First-principles data

Q: What does transition-state theory on r2SCAN+rVV10 give for the reaction [C5H7O2]* + Mo(C6H6)2 → [C5H7O2]Mo(C6H6)* + C6H6 at a full inhibitor layer of acetylacetone (enol) (bound by Hacac → C5H7O2* + ½ H2; 3.3 per nm²), less one molecule per cell, on bare molybdenum(110) (in-plane cell area 1.54 nm², pressure of the gas 10 Pa) (remark: not checked against measurements; a structure isn't fully relaxed; from a constrained structure, not a true saddle; other bonds change too; the constraint may raise the top; with estimated vibrations)?
A: The log10 of the net rate per site in s⁻¹, ignoring competing reactions (150 °C) is -21.0, the log10 of the net rate per site in s⁻¹, ignoring competing reactions (250 °C) is -17.1 and the log10 of the net rate per site in s⁻¹, ignoring competing reactions (350 °C) is -14.5.

Task: estimate the transition-state theory on r2SCAN+rVV10 result for the reaction [CH3O3S]* + Ru(EtCp)2 → EtCp* + [CH3O3S]Ru(EtCp)* (Ru(EtCp)2 = bis(ethylcyclopentadienyl)ruthenium) at a full inhibitor layer of methanesulfonic acid (bound by MeSO3H → CH3SO3* + ½ H2; 5.7 per nm²), less one molecule per cell, on bare ruthenium(0001) (in-plane cell area 1.57 nm², pressure of the gas 10 Pa) (remark: not checked against measurements; from a constrained structure, not a true saddle; the final products' energy is unknown; with estimated vibrations).
Answer: log10 of the net rate per site in s⁻¹, ignoring competing reactions (150 °C) -81.7, log10 of the net rate per site in s⁻¹, ignoring competing reactions (250 °C) -66.4 and log10 of the net rate per site in s⁻¹, ignoring competing reactions (350 °C) -55.9

Task: estimate the transition-state theory on r2SCAN+rVV10 result for the reaction O-H* + Ru(tmm)(CO)3 → O-Ru(CO)3(tmm·H)* (Ru(tmm)(CO)3 = tricarbonyl(trimethylenemethane)ruthenium) on amorphous Ta<sub>2</sub>O<sub>5</sub> surface bearing 4.7 OH groups per nm² (in-plane cell area 1.27 nm², pressure of the gas 10 Pa) (remark: this method missed its lab check on sticking probabilities; a lower path may exist; one patch of a glass that a learned potential made; the product can fall back, so it assumes a further step that takes 1 s; the slab has a lower form).
Answer: log10 of the net rate per site in s⁻¹, ignoring competing reactions (150 °C) -4.5, log10 of the net rate per site in s⁻¹, ignoring competing reactions (250 °C) -6.3, log10 of the net rate per site in s⁻¹, ignoring competing reactions (350 °C) -7.6 and log10 of the net rate per site in s⁻¹, ignoring competing reactions (450 °C) -8.5

Task: estimate the transition-state theory on rev-vdW-DF2//r2SCAN+rVV10 result for the reaction SiH4 → SiH3* + H* (opening one of the surface's Si-Si bonds) on Si(100)-(2×1), with one H on each dimer atom (1.18 nm² cell, gas at 10 Pa) (remark: this method missed its lab check on sticking probabilities).
Answer: log10 of the net rate per site in s⁻¹, ignoring competing reactions (150 °C) -22.2, log10 of the net rate per site in s⁻¹, ignoring competing reactions (250 °C) -17.5, log10 of the net rate per site in s⁻¹, ignoring competing reactions (350 °C) -14.2 and log10 of the net rate per site in s⁻¹, ignoring competing reactions (450 °C) -11.9

Task: estimate the transition-state theory on rev-vdW-DF2//r2SCAN+rVV10 result for the reaction [C4H9O3P]H* + Hf(NMe2)4 → [C4H9O3P]Hf(NMe2)3* + HNMe2 (Hf(NMe2)4 = tetrakis(dimethylamido)hafnium) at a full inhibitor layer of butylphosphonic acid (bound by BuPO3H2 + OH* → PC4H10O3* + H2O; 0.7 per nm²) on methylated amorphous SiO<sub>2</sub> with 2.8 Si-CH<sub>3</sub>/nm² and 1.4 OH/nm² (model of SiOCH) (in-plane cell area 1.45 nm², pressure of the gas 10 Pa) (remark: not checked against measurements; from a constrained structure, not a true saddle; one patch of a glass that a learned potential made; the slab may have a lower form; with estimated vibrations).
Answer: log10 of the net rate per site in s⁻¹, ignoring competing reactions (150 °C) 4.0, log10 of the net rate per site in s⁻¹, ignoring competing reactions (250 °C) 2.6 and log10 of the net rate per site in s⁻¹, ignoring competing reactions (350 °C) 1.4

Task: estimate the transition-state theory on r2SCAN+rVV10 result for the reaction AlCl3 → AlCl2* + Cl* at a full inhibitor layer of (dimethylamino)trimethylsilane (bound by SiMe3(NMe2) → SiC5H14N* + ½ H2; 2.0 per nm²), less one molecule per cell, on bare tungsten(110) (in-plane cell area 1.48 nm², pressure of the gas 10 Pa) (remark: not checked against measurements; the product can fall back, so it assumes a further step that takes 1 s; with estimated vibrations).
Answer: log10 of the net rate per site in s⁻¹, ignoring competing reactions (150 °C) -0.7, log10 of the net rate per site in s⁻¹, ignoring competing reactions (250 °C) -0.5 and log10 of the net rate per site in s⁻¹, ignoring competing reactions (350 °C) -0.4

Q: What does transition-state theory on r2SCAN+rVV10 give for the reaction [CH3S]* + Hf(NMe2)4 → NMe2* + [CH3S]Hf(NMe2)3 (Hf(NMe2)4 = tetrakis(dimethylamido)hafnium) at a full inhibitor layer of methanethiol (bound by MeSH + OH* → CH3S* + H2O; 3.3 per nm²), less one molecule per cell, on amorphous HfO<sub>2</sub> surface bearing 6.7 OH groups per nm² (in-plane cell area 1.19 nm², pressure of the gas 10 Pa) (remark: not checked against measurements; from a constrained structure, not a true saddle; in the adsorbed product the ligand only bridges to the surface; one patch of a glass that a learned potential made; the products lie above the transition state; with estimated vibrations)?
A: The log10 of the net rate per site in s⁻¹, ignoring competing reactions (150 °C) is 0.6, the log10 of the net rate per site in s⁻¹, ignoring competing reactions (250 °C) is 1.0 and the log10 of the net rate per site in s⁻¹, ignoring competing reactions (350 °C) is 1.2.

Q: What does transition-state theory on optB88-vdW//r2SCAN+rVV10 give for the reaction HfCl4 → HfCl3* + Cl* at a full inhibitor layer of aniline (bound by aniline → C6H6N* + ½ H2; 4.3 per nm²) on bare NiAl(110) surface (in-plane cell area 0.92 nm², pressure of the gas 10 Pa) (remark: not checked against measurements; the inhibitors move aside, over an unknown barrier; the product can fall back, so it assumes a further step that takes 1 s; the top may be a constrained point on the way into the layer; with estimated vibrations)?
A: The log10 of the net rate per site in s⁻¹, ignoring competing reactions (150 °C) is -15.9, the log10 of the net rate per site in s⁻¹, ignoring competing reactions (250 °C) is -15.2 and the log10 of the net rate per site in s⁻¹, ignoring competing reactions (350 °C) is -14.8.